Sn3Y5LaN2 [No. 44] by DFT (r2SCAN) → mean Y NN distance 2.346 Å